We ran rev-vdW-DF2//r2SCAN+rVV10 on the etch reaction ZnF2(s) + 2 HBr(g) → ZnBr2(g) + 2 HF(g) of bulk solid phase of ZnF2 (P42/mnm) (remark: only r2SCAN+rVV10 has a lab check's verdict) and found that its overall reaction energy per atom removed is 0.64 eV.